First-principles data

formula & symmetry & theory & result \\
\hline
orthorhombic Ir$_{4}$Ni$_{2}$Pd$_{3}$ & Immm & DFT-r2SCAN & crystal density 16.28 g/cm³; average nearest-neighbour interatomic distance 2.616 Å; lattice constant a 3.764 Å; length of lattice vector b 8.002 Å; lattice parameter c 8.166 Å; mean interatomic distance between nickel and its 12 nearest neighbouring atoms 2.682 Å \\
monoclinic Ba$_{3}$SrCu$_{2}$As$_{2}$O$_{2}$ & Pm & DFT-HSE06 & crystal density 5.626 g/cm³; average nearest-neighbour interatomic distance 2.362 Å; lattice constant a 6.935 Å; length of lattice vector b 4.177 Å; lattice parameter c 8.663 Å; angle β between the conventional lattice vectors a and c 108.0 deg \\